Task: estimate the DFT-HSE06 result for CsScTe3 (P2_1/c, monoclinic).
Answer: calculated band gap 1.70 eV

Q: What does DFT-r2SCAN give for LiCaGa (Pnma, orthorhombic)?
A: The share of sunlight that a flat surface absorbs is 43 %, the plasmonic quality −ε1/ε2 at 350 nm is 0.79, the reflectance at 350 nm is 58 %, the transmittance of daylight through a film 10 nm thick is 18 %, the contrast of the reflectance between polarisations at 350 nm is 7 points and the ratio of the second-greatest to the greatest of the three principal plasma energies is 0.98.

Q: What does r2SCAN+U give for CuNiMn2O6 (R3)?
A: The volume is 9.6 Å³/atom.

Q: What does r2SCAN+rVV10 give for K2TiO3 (potassium metatitanate) (Pna2_1, orthorhombic)?
A: The volume is 17.7 Å³/atom.

Q: What does r2SCAN+rVV10 give for Li3NH(NH2) (Pm, monoclinic)?
A: The density is 1.35 g/cm³, the energy above competing phases is 22 meV/atom and the cohesive energy is 3.26 eV/atom.

Task: estimate the DFT-r2SCAN result for MgTiRh2 (Fm-3m, cubic).
Answer: phonon-limited resistivity at 300 K 13.7 μΩ cm

Q: What does DFT-PBEsol give for Y5Ge3 (P6_3/mcm, hexagonal)?
A: The net moment is 0.00 μB/atom.

Q: What does r2SCAN+rVV10 give for Hg2SnCl6 (C2/m, monoclinic)?
A: The energy of formation is -0.95 eV/atom.

Q: What does r2SCAN+rVV10 give for BaHfTeSe2 (Pnma, orthorhombic)?
A: The density is 6.75 g/cm³, the energy above competing phases is 68 meV/atom and the cohesive energy is 5.08 eV/atom.

Q: What does DFT-PBE give for TlCuSe (P4/nmm, tetragonal)?
A: The net moment is 0.00 μB/atom.

Task: estimate the time-dependent LDA result for MoTc2C (R-3m, rhombohedral).
Answer: main peak of electron energy loss by TDDFT 27.1 eV

Task: estimate the PBEsol, with the gap widened to HSE06's result for Ca3TeO6 (calcium orthotellurate) (R3, rhombohedral) (carriers: electrons).
Answer: electronic permittivity with the gap widened to HSE06's 3.2 and static permittivity with the gap widened to HSE06's 11.4